First-principles data

With DFT-PBEsol, we obtain for Ta3Nb2N5 (Amm2) (+0.5% biaxial strain in the (001) plane) a DOS near EF (about ±0.2 eV) of 0.062 states/eV per atom, a strain energy per atom of 1.305 meV atom⁻¹ and an average in-plane normal stress (+ tensile, − compressive) of 3.884 GPa.
With SevenNet-0 (machine-learned potential), we obtain for TaGe2 (tantalum digermanide) (P6_222) (+1% [0001] uniaxial strain) a strain energy per atom of 1.083 meV atom⁻¹ and a uniaxial tensile stress (negative in compression) of 2.146 GPa.